Calculated properties

Q: What does r2SCAN give for monoclinic Ba2LaTeO6 [C2/m]?
A: The mean Bader effective charge Q_B of Ba is 1.59 e, the mean Bader effective charge Q_B of La is 2.07 e, the mean Bader effective charge Q_B of Te is 2.74 e and the mean Bader effective charge Q_B of O is -1.33 e.

Task: estimate the r2SCAN result for tetragonal Mg9InBi2 [P4/mmm].
Answer: V_zz(In) -2.78 ×10²¹ V/m², electric field gradient asymmetry η at the indium nucleus 0.00, absolute value of the nuclear quadrupole coupling constant of indium 51.8 MHz, highest pure quadrupole resonance frequency of indium 8.64 MHz, V_zz(Bi) 2.00 ×10²¹ V/m² and electric field gradient asymmetry η at the bismuth nucleus 0.00

Q: What does r2SCAN give for La2B3Cl [P-6m2]?
A: The unscreened intraband plasma energy is 1.71 eV, the lowest bulk plasmon energy is 12.41 eV, the opaque-surface solar absorptance α_sol is 57 %, the visible transmittance T_vis at a film thickness of 10 nm is 38 %, the hyperbolic bandwidth is 0.00 eV and the average interband ε₂ between 800 and 2500 nm is 18.

Q: What does r2SCAN give for Ca2Ir2Zn3 [C2/m]?
A: The NN Ir–Zn separation is 2.53 Å and the NN Ca–Ir separation is 2.91 Å.

Task: estimate the r2SCAN result for orthorhombic ScHf3 [Imm2].
Answer: Sc 3d partial density of states at the Fermi level per eV per Sc atom 0.50 and Hf 5d partial density of states at the Fermi level per eV per Hf atom 0.57

Q: What does r2SCAN+rVV10 give for Ba6Pd2TlBr3 [C2/m]?
A: The barium 5p occupation number per atom is 5.9, the occupied Ba 5p band center relative to the Fermi level is -14.42 eV, the palladium 4d occupation number per atom is 9.7, the occupied Pd 4d band center relative to the Fermi level is -2.88 eV, the thallium 6s occupation number per atom is 1.7 and the occupied Tl 6s band center relative to the Fermi level is -6.25 eV.

Q: What does r2SCAN+rVV10 give for tetragonal Sr6N2Po3 [I4/mmm]?
A: The electron DOS effective mass is 0.27 m0, the 300 K effective density of conduction-band states N_C is 3.6e+18 cm⁻³, the energy difference between the first and second conduction bands is 0.27 eV, the effective mass (holes) is 1.1 m0, the hole density-of-states effective mass is 4.1 m0 and the effective density of states for holes at room temperature is 2.1e+20 cm⁻³.

Q: What does r2SCAN+U+rVV10 give for monoclinic CeMnCl6 [C2/m]?
A: The enthalpy of formation is -1.95 eV atom⁻¹.